PBEsol gives rock salt hafnium(III) nitride an average DOS within approximately ±0.2 eV of the Fermi level of 0.298 states/eV per atom and a structural energy difference relative to the P63/mmc form of -29.40 meV per atom.